DFT results

CsGaSe2 (space group C2/c); r2SCAN meta-GGA; enthalpy of formation -1.17 eV per atom
Sn2GeSi (space group P3m1); PET-OMAD-S (machine-learned potential); enthalpy of formation 0.16 eV per atom